Calculated properties

MgZnO2(Pmc21):Mo_Mg 6.25%, 1.3×10²¹ cm⁻³, ordered alloy, periodic array of neutral dopants, at the undoped r2SCAN lattice, site symmetry 1, no spin-orbit coupling | HSE06 on r2SCAN geometries (remark: not checked against measurements; another form is close in energy, and other methods may prefer it; unreliable, as the coarse k-mesh may polarize the carriers falsely) | minority-spin VBM minus majority-spin VBM 0.024 eV | spin splitting at the bottom of the conduction band (E_minority − E_majority) -0.003 eV